Simulation summary

| crystal | symmetry | system | theory | remark | result |
|---|---|---|---|---|---|
| Sc3Ru2In3 | P31m, #157 | - | r2SCAN+D3(BJ)+SOC | - | electronic density of states near the Fermi level (within about 0.4 eV) 0.677 states/eV per atom |
| NiAg7 | Fm-3m, #225 | Cu substituting for Ag (Cu(Ag)) (next to 12 Ag), sublattice concentration 1/28 | DFT-HSE06 | doubtful | electronic density of states near the Fermi level (within about 0.4 eV) 0.247 states/eV per atom |
| Zr6PtSb2 | P31m, #157 | - | HSE12 | - | electronic density of states near the Fermi level (within about 0.4 eV) 0.431 states/eV per atom |
| Ti3NiS6 | P-31c, #163 | Co substituting for Ni (Co(Ni)), sublattice concentration 1/4 | DFT (LDA) | - | electronic density of states near the Fermi level (within about 0.4 eV) 0.478 states/eV per atom |
| YAuBi2 | P4/mmm, #123 | - | DFT-HSE06 | - | electronic density of states near the Fermi level (within about 0.4 eV) 0.404 states/eV per atom |
| Y2LuSc3Pd6 | Immm, #71 | - | HSE12s | - | electronic density of states near the Fermi level (within about 0.4 eV) 0.523 states/eV per atom; mixing enthalpy with respect to Fm-3m YScPd2 and Fm-3m LuScPd2 0.462 meV/atom |
| molybdenum monophosphide | P3m1, #156 | Zr substituting for Mo (Zr(Mo)), sublattice concentration 1/18 | DFT-r2SCAN | - | electronic density of states near the Fermi level (within about 0.4 eV) 0.412 states/eV per atom |
| VPd2NiGe2 | P-4m2, #115 | - | HISS | - | electronic density of states near the Fermi level (within about 0.4 eV) 0.332 states/eV per atom; spin polarization ratio near the Fermi energy -18.21 %; maximum local spin moment 2.433 μB |
| ditantalum silicide | I4/mcm, #140 | Mo substituting for Si (Mo(Si)), sublattice concentration 1/8 | optB88-vdW | - | electronic density of states near the Fermi level (within about 0.4 eV) 0.711 states/eV per atom |
| Ta4InC3 | P6_3/mmc, #194 | Ge substituting for C (Ge(C)) (site 1 of 2), doped with 16.7% germanium | DFT-r2SCAN | - | electronic density of states near the Fermi level (within about 0.4 eV) 0.399 states/eV per atom |
| WAl5 | P6_322, #182 | Li substituting for W (Li(W)), sublattice concentration 1/8 | DFT-PBEsol | - | electronic density of states near the Fermi level (within about 0.4 eV) 0.248 states/eV per atom |
| B2 nickel monoaluminide | Pm-3m, #221 | - | DFT-HSE06 | - | electronic density of states near the Fermi level (within about 0.4 eV) 0.288 states/eV per atom |
| Ti3Se4 | P6_3/m, #176 | N substituting for Se (N(Se)) (6-fold site), doped with 12.5% nitrogen | r2SCAN+SOC | - | electronic density of states near the Fermi level (within about 0.4 eV) 0.619 states/eV per atom |
| Ir6Zn5Ge | Cmmm, #65 | - | DFT-r2SCAN | - | electronic density of states near the Fermi level (within about 0.4 eV) 0.421 states/eV per atom |
| ZrRhAs | P31m, #157 | - | r2SCAN+SOC | - | electronic density of states near the Fermi level (within about 0.4 eV) 0.501 states/eV per atom |
| Ti6Al2N | P-3m1, #164 | Zn substituting for Al (Zn(Al)), sublattice concentration 1/6 | HISS | doubtful: the cells may differ in a second way, such as a distortion that only some of them made, so their differences needn't come from the stated change | electronic density of states near the Fermi level (within about 0.4 eV) 0.512 states/eV per atom |
| WTi2Si2C5 | R3m, #160 | B substituting for C (B(C)) (site 3 of 5), sublattice concentration 1/20 | DFT-PBEsol | - | electronic density of states near the Fermi level (within about 0.4 eV) 0.261 states/eV per atom |
| Ca2Cr3O8 | C2/m, #12 | - | PBEsol+SOC | - | electronic density of states near the Fermi level (within about 0.4 eV) 0.446 states/eV per atom; maximum local spin moment 2.082 μB; maximum on-site orbital magnetic moment (absolute value) 0.046 μB |
| Hf4MoPd3 | P4/mmm, #123 | neutral Hf-site vacancy (V(Hf)) (8-fold site), supercell size: 32 atoms | DFT-r2SCAN | - | electronic density of states near the Fermi level (within about 0.4 eV) 0.750 states/eV per atom |
| NiAu5Cu6 | Cmmm, #65 | - | DFT-HSE06 | - | electronic density of states near the Fermi level (within about 0.4 eV) 0.217 states/eV per atom |
| Ca2RuRh3Si4 | P-4m2 | Ir substituting for Rh (site 2 of 3), 1 in 12 | DFT-PBEsol | - | electronic density of states near the Fermi level (within about 0.4 eV) 0.383 states/eV per atom |
| CrPtPd6 | P4/mmm | - | DFT-r2SCAN | - | electronic density of states near the Fermi level (within about 0.4 eV) 1.242 states/eV per atom; spin polarization ratio near the Fermi energy 40.08 %; maximum local spin moment 3.438 μB |
| MgHf2Ni9 | C2/m, #12 | Cu substituting for Ni (Cu(Ni)) (site 2 of 3), sublattice concentration 1/27 | DFT-PBEsol | - | electronic density of states near the Fermi level (within about 0.4 eV) 1.009 states/eV per atom; maximum local spin moment 0.000 μB |
| In2GaTe2Se | I4mm, #107 | neutral Te-site vacancy (V(Te)) (next to 1 Ga and 5 In), supercell size: 30 atoms | MS1 | - | electronic density of states near the Fermi level (within about 0.4 eV) 0.336 states/eV per atom |
| lanthanum platinum bismuthide | P6_3mc, #186 | neutral Pt-site vacancy (V(Pt)), supercell size: 54 atoms | DFT-r2SCAN | doubtful | electronic density of states near the Fermi level (within about 0.4 eV) 0.317 states/eV per atom |
| Co2AlGe | P4/mmm, #123 | neutral Al-site vacancy (V(Al)), supercell size: 32 atoms | HSEsol | - | electronic density of states near the Fermi level (within about 0.4 eV) 0.274 states/eV per atom |
| PdGeTe | P2_13, #198 | neutral Pd-on-Te antisite defect (Pd(Te)), supercell size: 24 atoms | MS-PBEl | - | electronic density of states near the Fermi level (within about 0.4 eV) 0.389 states/eV per atom |
| 211 MAX phase Ti2AlC | - | - | DFT (LDA) | - | electronic density of states near the Fermi level (within about 0.4 eV) 0.405 states/eV per atom |
| HfWN | P3m1, #156 | neutral Hf-site vacancy (V(Hf)), supercell size: 27 atoms | r2SCAN+SOC | - | electronic density of states near the Fermi level (within about 0.4 eV) 0.404 states/eV per atom |
| rhombohedral perovskite LaCuO3 | - | P substituting for Cu (P(Cu)), sublattice concentration 1/8 | HSEsol | doubtful: the cells may differ in a second way, such as a distortion that only some of them made, so their differences needn't come from the stated change | electronic density of states near the Fermi level (within about 0.4 eV) 0.063 states/eV per atom |
| PrNi2Ge2 | I4/mmm, #139 | - | DFT-r2SCAN | - | electronic density of states near the Fermi level (within about 0.4 eV) 1.494 states/eV per atom; spin polarization ratio near the Fermi energy 43.56 %; maximum local spin moment 2.119 μB |
| Sn5Ge7 | Cm | - | DFT-HSE06 | - | electronic density of states near the Fermi level (within about 0.4 eV) 0.038 states/eV per atom |